Calculated properties

| compound | symmetry | method | result |
|---|---|---|---|
| rhombohedral Ca4In3 | R-3m, no. 166 | DFT (r2SCAN) | cell volume per atom 31.9 Å^3/atom |
| orthorhombic rubidium tetrachlorochromate(II) | Cmce, no. 64 | r2SCAN+U+rVV10 | Cr–Cl nearest-neighbor distance 2.39 Å; Rb–Cl nearest-neighbor distance 3.23 Å |
| hexagonal tribromoborane | P6_3/m, no. 176 | r2SCAN+rVV10 | mean Bader effective charge QB of B 1.73 e; mean Bader effective charge QB of Br -0.58 e |
| V3O5 | P-1 | r2SCAN+U shifted to the HSE06 gap | computed onset–gap separation (E_onset − E_gap) 0.10 eV; direct absorption onset at α = 10 μm⁻¹ 2.02 eV; direct contribution to the absorption coefficient at 589 nm 13 per μm; η_max of an ideal 0.5 μm thick solar cell (direct transitions only) 23.6 % |
| SrTiO3 | Imma | DFT (r2SCAN) | mh* (∥ a) 1.6 mₑ; hole mass parallel to the c-axis 1.7 mₑ; mh* along b 2.8 mₑ |
| monoclinic TlBaFe2Cl8 | C2/m, no. 12 | r2SCAN+U+rVV10 | cell volume per atom 29.5 Å^3/atom |
| tetragonal TiTaGe2Sb2 | P4mm, no. 99 | DFT (r2SCAN) | bulk modulus 122 GPa |
| rhombohedral Rb2AlTe3O12 | R-3m, no. 166 | hybrid DFT (HSE06) | computed band-gap energy 0.33 eV |
| triclinic Tl3OsBr7 | P1, no. 1 | r2SCAN+rVV10 shifted to the HSE06 gap | n(0) 2.42; optical permittivity ε_opt 5.85; refractive index n (λ = 589 nm) 2.67; Δn (long-wavelength limit) 0.295; Δn(589 nm) 0.605; direct absorption onset at α = 1 μm⁻¹ 1.36 eV |
| tetragonal Ni3Pt | P4/mmm, no. 123 | DFT (r2SCAN) | mean Bader basin volume V_Bader of Ni 10.6 Å^3; mean Bader basin volume V_Bader of Pt 15.7 Å^3 |
| cubic Lu5Mg24 | I-43m, no. 217 | DFT (r2SCAN) | mean Bader basin volume V_Bader of Lu 25.5 Å^3; mean Bader basin volume V_Bader of Mg 21.0 Å^3 |
| cubic MnNiPdGa | F-43m, no. 216 | DFT (r2SCAN) | interband part of Im ε(ω) at a photon energy of 3 eV 8.7; interband part of Im ε(ω) at a photon energy of 5 eV 6.5 |
| monoclinic Cu2ZnGeTe3S | Cm, no. 8 | r2SCAN+rVV10 | C11 103 GPa; C12 30.0 GPa; C13 51.8 GPa; C22 110 GPa; C23 51.0 GPa; C33 86.4 GPa |
| Co3O2F4 | P-1 | r2SCAN+U | me* 43.00 mₑ |
| LaIr2P | P6222 | DFT (r2SCAN) | Vzz at the La nucleus 13.1 ×10²¹ V/m²; EFG asymmetry parameter η at the La site 0.89; La quadrupolar coupling constant CQ (absolute value) 65.1 MHz; La NQR frequency ν_NQR (highest line) 12.8 MHz; Vzz at the P nucleus -3.23 ×10²¹ V/m²; EFG asymmetry parameter η at the P site 0.25 |
| monoclinic BaPdZrTe3 | P2_1/m, no. 11 | r2SCAN+rVV10 | elastic shear modulus 23.1 GPa; E 59.8 GPa; transverse contraction ratio 0.30; crystal density 6.79 g/cm³; inverse volume compressibility 48.5 GPa; universal anisotropy 0.87 |